DFT results

formula & symmetry & system & functional & remark & result \\
\hline
Y$_{2}$AgAl$_{8}$ & P4/mmm, No. 123 & neutral silver on the aluminum site (Ag$_\text{Al}$) (site 3 of 3), 33-atom supercell, referenced to the pure elements & r2SCAN meta-GGA & - & energy of formation -0.23 eV \\
BaNiCu$_{2}$ & R3m, No. 160 & neutral copper vacancy (V$_\text{Cu}$) (site 2 of 2), 32-atom supercell, referenced to the pure elements & SOGGA & doubtful: it includes the strain energy of another functional's geometry & energy of formation 1.07 eV \\
CaCu$_{2}$O$_{3}$ & Pmmn, No. 59 & - & GGA-PBEsol & - & optical reflectivity at a wavelength of 589 nm 24.40 %; optical constant n at 589 nm 1.241; absorption index k at 589 nm 1.242; optical constant n at 193 nm 1.488; absorption index k at 193 nm 1.093 \\
In$_{2}$PSb & Pm, No. 6 & neutral phosphorus vacancy (V$_\text{P}$) (site 1 of 3), 24-atom supercell, referenced to the pure elements & r²SCAN+rVV10 & - & energy of formation 2.20 eV \\
scheelite-type SrMoO4 & I41/a & H substituting for O, 12.5% H & HISS & - & calculated ε(lowest unoccupied) − ε(highest occupied) 3.197 eV; net spin magnetic moment per cell 1 μB \\
Co$_{3}$Pt$_{2}$Ni$_{4}$ & - & (100) slab, with a thickness of about 11 Å, orientation given in the ordered crystal's own axes & r2SCAN meta-GGA & - & work function φ 4.67 eV \\
Ti$_{5}$ZnGa$_{2}$(100) surface & I4/mmm, No. 139 & slab thickness = 6.0 Å & HSE06 hybrid DFT & - & electronic DOS in a window of about ±0.2 eV centered on the Fermi energy 0.624 states/eV per atom \\
Sc2In2GaN5 & Immm & (010) surface, 6.8 Å film & HSE06 hybrid DFT & - & average distance from each atom to its closest neighbor 2.194 Å; height difference between the highest and lowest nuclei in the film 4.648 Å; separation of the closest pair of atoms 2.131 Å \\